We ran r2SCAN on CsPaO3 (Pm-3m) and found that its electronic permittivity by r2SCAN is 4.59.
We ran r2SCAN on BaAg2SnS4 (I222) and found that its electronic permittivity by r2SCAN is 6.15.
When CuGa3P2Se2 (P-4m2) is calculated with r2SCAN, the electronic permittivity by r2SCAN is 9.42.
We ran r2SCAN on Cs2HfF6 (P-3m1) and found that its electronic permittivity by r2SCAN is 2.23.
When SiSe (Cmc21) is calculated with r2SCAN, the electronic permittivity by r2SCAN is 7.65.
When Mg2ZnSeS2 (Cmc21) is calculated with r2SCAN, the electronic permittivity by r2SCAN is 4.45.
When ordered Mg0.5Cd0.25Zn0.25O (Pmn21) is calculated with r2SCAN, the electronic permittivity by r2SCAN is 3.61.
We ran r2SCAN on Li2Tl2GeTe4 (Fmm2) and found that its electronic permittivity by r2SCAN is 10.02.
We ran r2SCAN on Zn3Se2S (Cc) and found that its electronic permittivity by r2SCAN is 6.08.
We ran r2SCAN on SrGa2O4 (P21/c) and found that its electronic permittivity by r2SCAN is 3.17.
When Ag3AsS4 (Pmn21) is calculated with r2SCAN, the electronic permittivity by r2SCAN is 7.56.
We ran r2SCAN on LiCd2GaTe4 (I-4) and found that its electronic permittivity by r2SCAN is 7.15.
When 3R-CuRhO2 is calculated with r2SCAN, the electronic permittivity by r2SCAN is 9.72.
When Rb2KYF6 (P21/c) is calculated with r2SCAN, the electronic permittivity by r2SCAN is 2.00.
When Lu6Ge4O17 (P2/c) is calculated with r2SCAN, the electronic permittivity by r2SCAN is 3.42.
We ran r2SCAN on K3Sc(PO4)2 (P-3m1) and found that its electronic permittivity by r2SCAN is 2.79.
When SrAlSiH (P3m1) is calculated with r2SCAN, the electronic permittivity by r2SCAN is 11.29.
When Cu2InBS4 (I-4) is calculated with r2SCAN, the electronic permittivity by r2SCAN is 7.71.
When ordered Hg0.5Cd0.5S (P-4m2) is calculated with r2SCAN, the electronic permittivity by r2SCAN is 7.36.
When Sr8As5I (I-4) is calculated with r2SCAN, the electronic permittivity by r2SCAN is 7.49.
When Ag2CdSiTe4 (I-42m) is calculated with r2SCAN, the electronic permittivity by r2SCAN is 9.36.
We ran r2SCAN on BaSnO2 (P21/c) and found that its electronic permittivity by r2SCAN is 5.07.
When ordered K1.5Na0.5WO4 (C2/c) is calculated with r2SCAN, the electronic permittivity by r2SCAN is 2.60.
When Ag2HgSiSe4 (Pmn21) is calculated with r2SCAN, the electronic permittivity by r2SCAN is 8.34.
When ordered Mg0.25Hg0.25Cd0.5Se (I-42m) is calculated with r2SCAN, the electronic permittivity by r2SCAN is 6.50.
We ran r2SCAN on Ag4CdGe2S7 (Cc) and found that its electronic permittivity by r2SCAN is 6.63.
We ran r2SCAN on Ag2HgGeTeSe3 (P1) and found that its electronic permittivity by r2SCAN is 10.09.
We ran r2SCAN on Rb2AgNbS4 (Fddd) and found that its electronic permittivity by r2SCAN is 3.86.
When delafossite CuScO2 (R-3m) is calculated with r2SCAN, the electronic permittivity by r2SCAN is 5.50.
We ran r2SCAN on Sr3Cu2Sc2O5S2 (I4/mmm) and found that its electronic permittivity by r2SCAN is 5.08.
We ran r2SCAN on K2PtAs2Se6 (P-3) and found that its electronic permittivity by r2SCAN is 8.24.
When NaAlSe2 (I4/mcm) is calculated with r2SCAN, the electronic permittivity by r2SCAN is 5.07.